ordered PbZr₀.₅Ti₀.₅O₃ (#160), As substituting for O, at the 9b position, nearest neighbors 1 Zr, 1 Ti and 1 Pb, mean distance 2.19 Å by DD-RSH-CAM (remark: a further charge may be stable; this method missed its lab check) => q_max (stable charge states) 7 e
ordered In₀.₂₅Al₀.₇₅As (#215), Zn substituting for Al, ordered alloy by DD-RSH-CAM (remark: this method missed its lab check) => q_max (stable charge states) 0.00 e, lowest thermodynamically stable charge state -1 e
stibnite Sb2S3 (Pnma), Mo on Sb's site, on the 4c site with 5 S neighbours at a mean 2.70 Å by DD-RSH-CAM (remark: a charge may not be stable; a further charge may be stable) => q_max (stable charge states) 3 e
luzonite Ga3AlAs4 (P-43m), Ti on Al's site, an ordered alloy by HSE06 (remark: this method missed its lab check) => q_max (stable charge states) 1 e, lowest thermodynamically stable charge state -1 e
monoclinic HfO2 (P21/c), Sc on Hf's site by DD-RSH-CAM (remark: a further charge may be stable; this method missed its lab check) => q_max (stable charge states) 2 e
orthorhombic Sb₂Se₃, Ca substituting for Sb, Wyckoff position 4c, coordinated by 6 Se at an average distance of 2.95 Å by DD-RSH-CAM (remark: this method missed its lab check) => q_max (stable charge states) 1 e, lowest thermodynamically stable charge state -1 e
rhombohedral BaTiO₃, Nb substituting for Ba by r²SCAN with HSE06 band edges (remark: a further charge may be stable) => q_max (stable charge states) 3 e
ordered Mg₀.₇₅Cd₀.₂₅Te (#215), Ga substituting for Mg, ordered alloy by DD-RSH-CAM (remark: this method missed its lab check) => q_max (stable charge states) 1 e, lowest thermodynamically stable charge state -1 e